Formula, Case, Method, Remark, Distance between the central Co atom and a coordinating H atom [angstrom], Distance between the central Co atom and a coordinating N atom [angstrom], H-Co-N bond angle [°], N–Co–N valence angle [°]
gaseous CoH(iPr-amd)⁺, "quintet, cation of: (N,N'-diisopropylacetamidinato)hydridocobalt", ωB97X-D3(BJ), a ground state's spin is unsure, 1.548, 2.054, 140, 64